Formula & Symmetry & System & Method & Result \\
\hline
YZr2Zn & P4mm & - & HSEsol & near-Fermi-level density of states (DOS, window half-width ≈ 0.4 eV) 0.797 states/eV per atom \\
Fe4Ir7Ni & P-3m1 & Ru substituting for Fe (site 1 of 2), 25% Ru & DFT (LDA) & near-Fermi-level density of states (DOS, window half-width ≈ 0.4 eV) 1.254 states/eV per atom; spin polarisation near the Fermi level -3.08 %; net spin magnetization integrated over the cell 5.107 μB; largest single-site spin moment (m$_{max}$) 2.418 μB \\
Fe$_7$Co$_5$Ni$_2$ & P4/mmm & - & DFT-r2SCAN & near-Fermi-level density of states (DOS, window half-width ≈ 0.4 eV) 0.678 states/eV per atom; spin polarisation near the Fermi level -59.68 %; largest single-site spin moment (m$_{max}$) 3.167 μB \\
Ta$_2$MoSi$_2$ & P4/mbm & Si-site Al (Al$_\text{Si}$), 1/12 substitution & DFT-r2SCAN & near-Fermi-level density of states (DOS, window half-width ≈ 0.4 eV) 0.542 states/eV per atom \\